Simulation summary

PW6B95-D3(BJ)//ωB97X-D3(BJ) predicts that the vapor-phase conversion of InF3 and Al(C2H5)3 into In(C2H5)F2 and Al(C2H5)2F by exchange of ligands (remark: not checked against measurements) has a H(products) − H(reactants) at 298 K of -174.8 kJ mol⁻¹. r²SCAN-D4//PBE0-D3(BJ) gives the gas-phase reaction AlH(CH3)Cl → Al(CH2)Cl + H2 (remark: not checked against measurements) a 298 K enthalpy of reaction of 295.4 kJ mol⁻¹. ωB97M(2)//PBE0-D3(BJ) gives the gas-phase reaction Ta(NtBu)(NMe2)3 + SiH4 → Ta(NtBu)H(NMe2)2 + SiH3(NMe2) (remark: not checked against measurements) a molar enthalpy of reaction, Δ_rH_m, at 298 K of 50.5 kJ mol⁻¹. CCSD(T)//PBE0-D3(BJ) predicts that the gas-phase reaction TiH4 + HF → TiH3F + H2 (remark: not checked against measurements) has a molar enthalpy of reaction, Δ_rH_m, at 298 K of -236.0 kJ mol⁻¹. optB88-vdW//PBE0-D3(BJ) gives the gas-phase reaction SiF(CH3)3 → SiF(CH2)(CH3)2 + H (remark: not checked against measurements) a 298 K enthalpy of reaction of 419.3 kJ mol⁻¹. ωB97M-V//PBE0-D3(BJ) predicts that the gas-phase reaction HfCl3(NiPr2) → HfCl3(NHiPr) + propene (remark: not checked against measurements) has a molar enthalpy of reaction, Δ_rH_m, at 298 K of 77.3 kJ mol⁻¹, a Gibbs free energy of reaction at 298 K and 1 bar of 19 kJ mol⁻¹, a Gibbs free energy of reaction at 500 K and 1 bar of -22 kJ mol⁻¹ and a Gibbs free energy of reaction at 700 K and 1 bar of -62 kJ mol⁻¹. PBE0-D3(BJ) predicts that the gas-phase reaction Y(OiPr)3 → YH(OiPr)2 + Me2CO (remark: not checked against measurements) has a molar enthalpy of reaction, Δ_rH_m, at 298 K of 230.9 kJ mol⁻¹ and a reaction entropy at a temperature of 298 K and a pressure of 1 bar of 174 J/(mol K). r²SCAN+rVV10//PBE0-D3(BJ) predicts that the gas-phase reaction AlHCl2 → AlHCl + Cl (remark: not checked against measurements) has a 298 K enthalpy of reaction of 485.5 kJ mol⁻¹. CCSD(T)//ωB97X-D3(BJ) predicts that the gas-phase oxidative addition CoCp(CO) + CH3OH → CoH(CH3O)Cp(CO) (remark: the same calculation in ωB97M-V missed its lab check on transition metals' reaction enthalpies; a large T1 diagnostic) has a H(products) − H(reactants) at 298 K of -7.9 kJ mol⁻¹. PBE0-D3(BJ)//ωB97X-D3(BJ) predicts that the gas-phase reaction Ru(C2H5)Cp(CO)2 + Si(NH2)4 → Ru(NH2)Cp(CO)2 + Si(NH2)3(CH2CH3) (second reactant: a molecular model of an amino group; surface modeled: silicon nitride) (remark: not checked against measurements) has a H(products) − H(reactants) at 298 K of 100.0 kJ mol⁻¹. PBE0-D3(BJ) gives the gas-phase reaction Sn(iBu)Cl3 → SnHCl3 + Me2C=CH2 (remark: not checked against measurements) a molar enthalpy of reaction, Δ_rH_m, at 298 K of 126.3 kJ mol⁻¹ and a reaction entropy at a temperature of 298 K and a pressure of 1 bar of 161 J/(mol K). PBE0-D3(BJ) gives the gas-phase reaction Nb(CH3O)5 → NbH(CH3O)4 + HCHO (remark: not checked against measurements) a 298 K enthalpy of reaction of 211.8 kJ mol⁻¹ and an entropy change on reaction at a temperature of 298 K and a pressure of 1 bar of 157 J/(mol K). PBE0-D3(BJ)//ωB97X-D3(BJ) gives the vapor-phase conversion of Zn(C2H5)2 and Al(CH3)3 into Zn(C2H5)(CH3) and Al(C2H5)(CH3)2 by exchange of ligands (remark: not checked against measurements) a H(products) − H(reactants) at 298 K of -2.8 kJ mol⁻¹. CCSD(T)//PBE0-D3(BJ) predicts that the gas-phase reaction MgBr2 + H2O → MgBr(OH) + HBr (remark: not checked against measurements) has a molar enthalpy of reaction, Δ_rH_m, at 298 K of 76.9 kJ mol⁻¹. r²SCAN-D4//ωB97X-D3(BJ) predicts that the gas-phase reaction CH3CH2OH + cyclo[OSiH2OSiH2] → CH3CH2OSiH2OSiH2OH (second reactant: a molecular model of a siloxane ring of two Si; surface modeled: silica) (remark: not checked against measurements) has a H(products) − H(reactants) at 298 K of -131.4 kJ mol⁻¹. PW6B95-D3(BJ)//ωB97X-D3(BJ) gives the gas-phase protolysis RhCp(CO)2 + N2H4 → Rh(NH2NH)(CO)2 + CpH (remark: the same calculation in ωB97M-V missed its lab check on transition metals' reaction enthalpies) a H(products) − H(reactants) at 298 K of 93.1 kJ mol⁻¹. PBE0-D3(BJ) gives the gas-phase reaction Al(iPr-amd)Cl2 → AlCl2 + iPr-amd (iPr-amd: N,N'-diisopropylacetamidinate) (remark: not checked against measurements) a 298 K enthalpy of reaction of 512.6 kJ mol⁻¹ and an entropy change on reaction at a temperature of 298 K and a pressure of 1 bar of 202 J/(mol K). RPBE//PBE0-D3(BJ) predicts that the gas-phase reaction SiI3OH → SiI2OH + I (remark: not checked against measurements) has a 298 K enthalpy of reaction of 239.3 kJ mol⁻¹. r²SCAN-D4//PBE0-D3(BJ) predicts that the gas-phase reaction ReO3Me + NH3 → ReO3(NH2) + CH4 (remark: not checked against measurements) has a molar enthalpy of reaction, Δ_rH_m, at 298 K of -48.4 kJ mol⁻¹. PW6B95-D3(BJ)//ωB97X-D3(BJ) predicts that the gas-phase silylation reaction AlH(CH3)2 + SiH4 → Al(SiH3)(CH3)2 + H2 (remark: not checked against measurements) has a H(products) − H(reactants) at 298 K of 7.5 kJ mol⁻¹. r²SCAN-D4//ωB97X-D3(BJ) predicts that the gas-phase conversion of Al(CH3)2Cl to Al(HCOO)(CH3)Cl via protonolysis by HCOOH with release of CH4 has a H(products) − H(reactants) at 298 K of -208.1 kJ mol⁻¹. ωB97M(2)//PBE0-D3(BJ) gives the gas-phase reaction P(NEtMe)3 → PH(NEtMe)2 + MeN=CHMe (remark: not checked against measurements) a molar enthalpy of reaction, Δ_rH_m, at 298 K of 94.8 kJ mol⁻¹. CCSD(T)//PBE0-D3(BJ) predicts that the gas-phase reaction Zr(iBu)Cl3 → ZrHCl3 + Me2C=CH2 (remark: not checked against measurements) has a molar enthalpy of reaction, Δ_rH_m, at 298 K of 126.1 kJ mol⁻¹. ωB97M-V//ωB97X-D3(BJ) predicts that the gas-phase ligand substitution of TaF5 with SiH3N(CH3)2, giving Ta(N(CH3)2)F4 and releasing SiH3F (remark: not checked against measurements) has a H(products) − H(reactants) at 298 K of -28.0 kJ mol⁻¹, a reaction free energy ΔG at 100 °C and 1 bar of -27.2 kJ mol⁻¹, a reaction free energy ΔG at 200 °C and 1 bar of -26.5 kJ mol⁻¹, a reaction free energy ΔG at 300 °C and 1 bar of -25.8 kJ mol⁻¹ and a reaction free energy ΔG at 400 °C and 1 bar of -24.9 kJ mol⁻¹. ωB97M-V//ωB97X-D3(BJ) gives the gas-phase abstraction Rh(Me-amd)(CO)2 + OH → Rh(CH3NC(CH2)NCH3)(CO)2 + H2O (Me-amd: N,N'-dimethylacetamidinate) (remark: this method missed its lab check on transition metals' reaction enthalpies) a H(products) − H(reactants) at 298 K of -85.2 kJ mol⁻¹, a reaction free energy ΔG at 100 °C and 1 bar of -84.6 kJ mol⁻¹, a reaction free energy ΔG at 200 °C and 1 bar of -84.9 kJ mol⁻¹, a reaction free energy ΔG at 300 °C and 1 bar of -85.4 kJ mol⁻¹ and a reaction free energy ΔG at 400 °C and 1 bar of -86.0 kJ mol⁻¹. PBE0-D3(BJ) gives the gas-phase reaction AlCl2(O2CH) → AlHCl2 + CO2 (remark: not checked against measurements) a molar enthalpy of reaction, Δ_rH_m, at 298 K of 173.7 kJ mol⁻¹ and a reaction entropy at a temperature of 298 K and a pressure of 1 bar of 155 J/(mol K). PW6B95-D3(BJ)//ωB97X-D3(BJ) predicts that the gas-phase insertion reaction of SiF2 with RhCl(CO)2 giving Rh(SiClF2)(CO)2 (remark: the same calculation in ωB97M-V missed its lab check on transition metals' reaction enthalpies) has a H(products) − H(reactants) at 298 K of -225.3 kJ mol⁻¹. CCSD(T)//ωB97X-D3(BJ) gives the gas-phase silylation reaction TaBr5 + Si2H6 → Ta(SiH3)Br4 + SiH3Br (remark: not checked against measurements) a H(products) − H(reactants) at 298 K of 27.5 kJ mol⁻¹. ωB97M-V//PBE0-D3(BJ) gives the gas-phase reaction SiH2(NHtBu)2 → Si(NHtBu)2 + H2 a molar enthalpy of reaction, Δ_rH_m, at 298 K of 125.8 kJ mol⁻¹, a Gibbs free energy of reaction at 298 K and 1 bar of 91 kJ mol⁻¹, a Gibbs free energy of reaction at 500 K and 1 bar of 67 kJ mol⁻¹ and a Gibbs free energy of reaction at 700 K and 1 bar of 44 kJ mol⁻¹. CCSD(T)//ωB97X-D3(BJ) predicts that the gas-phase insertion reaction of SiH2 with Al(CH3)2Cl giving Al(SiH2Cl)(CH3)2 has a H(products) − H(reactants) at 298 K of -139.0 kJ mol⁻¹. r²SCAN-D4//PBE0-D3(BJ) predicts that the gas-phase reaction SiCl3(StBu) → SiCl3(SH) + Me2C=CH2 (remark: not checked against measurements) has a molar enthalpy of reaction, Δ_rH_m, at 298 K of 78.1 kJ mol⁻¹. PW6B95-D3(BJ)//ωB97X-D3(BJ) predicts that the gas-phase abstraction Ru(cymene)(chd) + H → Ru(cyclo[C(C(CH3)2)CHCHC(CH3)CHCH])(chd) + H2 (chd: 1,3-cyclohexadiene, cymene: p-cymene) (remark: the same calculation in ωB97M-V missed its lab check on transition metals' reaction enthalpies) has a H(products) − H(reactants) at 298 K of -76.0 kJ mol⁻¹.